Calculated properties

According to r2SCAN+rVV10, TmHI2 (R3m) has an electron eff. mass (ab plane) of 1.1 m0 and a m_e*[001] of 0.42 m0.
At the r²SCAN level, RuTa2O7F (Cmmm) shows a formation energy from the elements of -2.5 eV atom⁻¹.
At the r²SCAN level, the yttrium iron iridium silicide Y2FeIrSi2 (P-4m2) shows a V/N of 18 Å³/atom.
According to r²SCAN, CaMn2B6 (Immm) has a mean Ca Bader volume of 11.7 Å³, a mean Mn Bader volume of 9.1 Å³ and a mean B Bader volume of 8.8 Å³.